DFT results

| Formula | Space group | Theory | E$_{f}$ [eV per atom] |
|---|---|---|---|
| NbWRuCu5 | Pmm2 | DFT (PBEsol) | 0.29 |